Simulation summary

Compound; System; Functional; Remark; net growth per cycle of cobalt at a deposition temperature of 400 °C [atoms/nm²]
thermal atomic layer deposition of CoSi2 on the silicon-terminated (111) surface of CoSi2 from Co(TMEDA)Cl2 followed by SiH2I2; doses: 10 Pa for 2 s then 100 Pa for 10 s, with 5 s purges, tmeda: tetramethylethylenediamine; a mean-field microkinetic model on RPBE//rev-vdW-DF2 (worse than guessing on published processes); "this model missed its lab check; growth from the precursor alone may be false; the precursor already loosens a ligand as it lands; the model has no sink for the precursor's carbon, so any that stays limits growth; some by-products' volatility is assumed; saturation is unsure, as dense layers rebuild the surface; no growth of CoSi2; that may be false, as this functional puts deposition too far uphill; not yet steady"; 0.022